| formula | space group | case | theory | mean isomer shift against InSb [mm/s] |
|---|---|---|---|---|
| La2Ni3RuSb4 | #115 | antimony-121 Mössbauer spectra | r²SCAN | 1.29 |
| Ni5Sb3Y | #63 | antimony-121 Mössbauer spectra | r²SCAN | 1.90 |
| Ba2Pt3RhSb4 | #115 | antimony-121 Mössbauer spectra | r²SCAN | 0.55 |
| Ba3Cd2Cu2Sb4 | #164 | antimony-121 Mössbauer spectra | r2SCAN+rVV10 | 1.21 |
| SbSe2 | Cm | 121Sb Mössbauer spectrum | r2SCAN+rVV10 | -6.31 |
| Sb3Tm5 | #62 | antimony-121 Mössbauer spectra | r2SCAN+rVV10 | 1.87 |
| BiSbTe2 | #156 | antimony-121 Mössbauer spectra | r2SCAN+rVV10 | -5.18 |
| Ca2GePt4Sb3 | #115 | antimony-121 Mössbauer spectra | r²SCAN | 1.61 |
| Ag2K3RbSb2 | #6 | antimony-121 Mössbauer spectra | r2SCAN+rVV10 | 1.11 |
| ordered Sr0.5Ca0.5Sb2 | #6 | antimony-121 Mössbauer spectra | r2SCAN+rVV10 | -1.17 |
| Pt3Sb5Sn | #10 | antimony-121 Mössbauer spectra | r²SCAN | -0.26 |
| FeNiSb6 | #12 | antimony-121 Mössbauer spectra | r²SCAN | -0.80 |
| Sr2Au5Sb3 | Ibam | 121Sb Mössbauer spectrum | r2SCAN+rVV10 | 0.14 |
| NbSb2Ti2 | #36 | antimony-121 Mössbauer spectra | r²SCAN | 1.94 |
| CuPtSb4 | #14 | antimony-121 Mössbauer spectra | r²SCAN | -1.27 |
| AuLa2Pd3Sb4 | #115 | antimony-121 Mössbauer spectra | r²SCAN | 0.56 |
| La2Pt4SnSb3 | P-4m2 | 121Sb Mössbauer spectrum | r²SCAN | 1.52 |
| La2PdRh4Sb3 | #115 | antimony-121 Mössbauer spectra | r²SCAN | 1.85 |
| Sb4Sn3Zn | #160 | antimony-121 Mössbauer spectra | r2SCAN+rVV10 | -0.71 |
| AgPdSb4 | #14 | antimony-121 Mössbauer spectra | r²SCAN | -1.73 |
| Co4LiSb4V3 | #121 | antimony-121 Mössbauer spectra | r²SCAN | 2.77 |
| Co2CrSb2Sc | #31 | antimony-121 Mössbauer spectra | r²SCAN | 2.37 |
| Ba2Sn3Sb6 | Pnma | 121Sb Mössbauer spectrum | r2SCAN+rVV10 | -0.97 |
| CuF20Sb2Xe4 | #82 | antimony-121 Mössbauer spectra | r2SCAN+rVV10 | 9.90 |